tetragonal LaCuZnSi2 (lanthanum copper zinc silicide) [I-4m2]
functional: r²SCAN
formation energy: -0.6 eV/atom

tetragonal Y-Rh-Sn compound YRh4Sn6 [I-42m]
functional: r²SCAN
formation energy: -0.6 eV/atom

tetragonal Sc-Ni-Al compound ScNiAl5 [P4/mmm]
functional: r²SCAN
reflectance (450 nm): 53 %
reflectance (550 nm): 57 %
reflectance (633 nm): 55 %
reflectance (650 nm): 54 %

rhombohedral Bi2MgTiO6 (bismuth magnesium titanium oxide) [R3]
functional: r²SCAN
quadrupole coupling size (Ti): 15.6 MHz
highest NQR line (Ti): 3.34 MHz

trigonal Cs3PuNb2O8 (cesium plutonium niobium oxide) [P-3m1]
functional: r²SCAN
electron density of states mass: 9.3 m_e
effective density of conduction states at 300 K: 7.2e+20 per cm³
distance to the next conduction band of its spin: 0.00 eV
hole density of states mass: 23 m_e
effective density of valence states at 300 K: 2.8e+21 per cm³
distance to the next valence band of its spin: 0.18 eV

rhombohedral RbK2YI6 (rubidium potassium yttrium iodide) [R3]
functional: r2SCAN+rVV10
volume: 47 Å³/atom

tetragonal Sc3S4 (scandium sulfide) [I4/mmm]
functional: r²SCAN
formation energy: -2.2 eV/atom

monoclinic Ba3La2UN6 (barium lanthanum uranium nitride) [C2/m]
functional: r²SCAN
electrons per atom (filled shells, U 6d): 2.1
band centre from the valence band top (filled shells, U 6d): -2.37 eV
electrons per atom (filled shells, U 5f): 2.6
band centre from the valence band top (filled shells, U 5f): -1.24 eV
electrons per atom (filled shells, N 2p): 4.1
band centre from the valence band top (filled shells, N 2p): -1.52 eV

Sc2Ti2Ge2N [I4/mmm]
functional: r²SCAN
plasma frequency: 2.51 eV
rms Fermi velocity: 2.30 ×10⁵ m/s
resistivity times mean free path: 20.1 ×10⁻¹⁶ Ω m²
lowest plasma frequency: 2.35 eV
highest plasma frequency: 2.82 eV
resistivity times mean free path along best axis: 18.0 ×10⁻¹⁶ Ω m²

Pd8InP2 [C2/m]
functional: r²SCAN
formation energy: -0.5 eV/atom

monoclinic K(NH3)2I [C2/c]
functional: r2SCAN+rVV10
mean Bader charge (K): 0.84 e
mean Bader charge (N): -1.18 e
mean Bader charge (H): 0.38 e
mean Bader charge (I): -0.76 e

orthorhombic Li2IrCl6 (lithium iridium chloride) [Pnnm]
functional: r²SCAN
energy above hull: 0.0 meV/atom
cohesive energy: 3.28 eV/atom
density: 3.63 g/cm³
formation energy with spin-orbit coupling: -1.287 eV/atom
cohesive energy with spin-orbit coupling: 3.19 eV/atom